{"compound": "P₃O₇", "space_group": "Pnma, orthorhombic", "method": "r²SCAN+rVV10", "formation energy [eV/atom]": -2.09}
{"compound": "KMgAs", "space_group": "P4/nmm", "method": "hybrid DFT (HSE06)", "calculated min. direct gap [eV]": 2.07, "calculated Eg^SOC [eV]": 1.94}
{"compound": "Bi₂Ni₂S₅", "space_group": "C2/m, monoclinic", "method": "r²SCAN+rVV10", "mass per unit volume [g cm⁻³]": 6.39, "decomposition energy (negative if stable) [meV atom⁻¹]": 59, "atomization energy per atom [eV/atom]": 3.78}
{"compound": "SrNi₃B₃", "space_group": "C2/m, monoclinic", "method": "DFT (r2SCAN)", "atomic volume [A^3/atom]": 13.0}
{"compound": "BaMnSc₂S₅", "space_group": "P2₁/m, monoclinic", "method": "r²SCAN+U+rVV10", "mass per unit volume [g cm⁻³]": 3.53, "decomposition energy (negative if stable) [meV atom⁻¹]": 22}
{"compound": "CdBeO₂", "space_group": "Pbca, orthorhombic", "method": "DFT (r2SCAN)", "mass per unit volume [g cm⁻³]": 6.31, "decomposition energy (negative if stable) [meV atom⁻¹]": 147, "atomization energy per atom [eV/atom]": 4.61}
{"compound": "inverse Heusler Fe₂RhGe", "method": "DFT (r2SCAN)", "atomic volume [A^3/atom]": 12.7}
{"compound": "NaAg₂Fe₅S₉", "space_group": "P2₁, monoclinic", "method": "DFT (r2SCAN)", "atomic volume [A^3/atom]": 21.7}